Simulation summary

crystal	symmetry	method	remark	enthalpy of mixing ΔH_mix from the Pm end members TaMoS4 and TaReS4 [meV atom⁻¹]
Ta2ReMoS8	No. 8	r²SCAN+rVV10	doubtful: it includes the strain energy of another functional's geometry	-10.14